Computed values

Within r2SCAN meta-GGA, erbium selenite (space group P-1, no. 2) is found to have a separation between the STH level and the top of the valence band of 2.00 eV and an EST (hole) of 0.843 eV.
Within r2SCAN meta-GGA, post-perovskite CaPtO3 is found to have a separation between the STH level and the top of the valence band of 0.74 eV, an EST (hole) of 0.15 eV and a STH level depth on oxygen of 0.00 eV.
LiMgGaF6 (space group P42nm, no. 102) was studied in r2SCAN+rVV10, where its separation between the STH level and the top of the valence band equals 3.92 eV and its EST (hole) equals 1.564 eV.
Within r2SCAN+rVV10, InSiS3 (space group P-31m) is found to have a separation between the STH level and the top of the valence band of 0.65 eV and an EST (hole) of 0.09 eV.
TmOCl (space group R-3m) was studied in r2SCAN+rVV10, where its separation between the STH level and the top of the valence band equals 1.39 eV and its EST (hole) equals 0.389 eV.
Within r2SCAN meta-GGA, MoSb2O6 (space group P-1) is found to have a separation between the STH level and the top of the valence band of 1.21 eV and an EST (hole) of 0.39 eV.
tetragonal barium molybdate was studied in r2SCAN meta-GGA, where its separation between the STH level and the top of the valence band equals 2.06 eV and its EST (hole) equals 0.667 eV.
Within r2SCAN meta-GGA, boron trioxide-II is found to have a separation between the STH level and the top of the valence band of 2.66 eV and an EST (hole) of 1.015 eV.
Within r2SCAN meta-GGA, strontium imide (space group Pnma, no. 62) is found to have a separation between the STH level and the top of the valence band of 0.90 eV and an EST (hole) of 0.079 eV.
ZnIn2SnO6 (space group R3, no. 146) was studied in r2SCAN meta-GGA, where its separation between the STH level and the top of the valence band equals 0.93 eV and its EST (hole) equals 0.36 eV.
Within r2SCAN meta-GGA, RbAlSiO4 (space group Pna21) is found to have a separation between the STH level and the top of the valence band of 3.07 eV and an EST (hole) of 1.082 eV.
NaGeSbO5 (space group C2/c) was studied in r2SCAN+rVV10, where its separation between the STH level and the top of the valence band equals 2.05 eV and its EST (hole) equals 0.774 eV.
Within r2SCAN meta-GGA, KGa2PS6 (space group P1, no. 1) is found to have a separation between the STH level and the top of the valence band of 1.05 eV and an EST (hole) of 0.39 eV.
gugiaite (Ca2BeSi2O7) was studied in r2SCAN meta-GGA, where its separation between the STH level and the top of the valence band equals 2.78 eV and its EST (hole) equals 0.98 eV.
clinopyroxene CaZnGe2O6 (space group C2/c, no. 15) was studied in r2SCAN meta-GGA, where its separation between the STH level and the top of the valence band equals 1.17 eV and its EST (hole) equals 0.465 eV.
magnesium orthotellurate (space group R-3, no. 148) was studied in r2SCAN meta-GGA, where its separation between the STH level and the top of the valence band equals 2.20 eV and its EST (hole) equals 0.80 eV.